Calculations on the H_Si defect in diamond cubic elemental silicon (space group Fd-3m) with HSE06 yield a nearest-neighbour H–Si distance, charge state +1 of 1.50 angstrom, a displacement of H from the lattice site in charge state +1 of 0.95 angstrom, a nearest-neighbour H–Si distance, charge state 0 of 1.50 angstrom, a displacement of H from the lattice site in charge state 0 of 0.98 angstrom, a nearest-neighbour H–Si distance, charge state -1 of 1.57 angstrom and a displacement of H from the lattice site in charge state -1 of 1.06 angstrom.